Computed values

Calculations on the B_C defect (site 1 of 3) in monoclinic Nb6C5 (6.67% B) with DFT (LDA) yield a density of states within about 0.4 eV of the Fermi energy of 0.312 states/eV per atom.
Calculations on Zr3CN2 (P-3m1, #164) with PET-MAD-S 1.6 (machine-learned potential) yield a ΔEf of -1.72 eV/atom.
Calculations on the Au_Pd defect in PtPdSe4 (P2_1/c, #14) (1 in 4) with PET-OMAD-S (machine-learned potential) (remark: doubtful: it includes the strain energy of another functional's geometry) yield a substitution energy E_sub of 0.87 eV.
With rev-vdW-DF2, we obtain for the neutral Se_W defect in ordered W0.5Mo0.5S0.5Se1.5 (P3m1, #156) (24-atom cell, from the pure elements) a defect formation enthalpy ΔHf of 5.23 eV.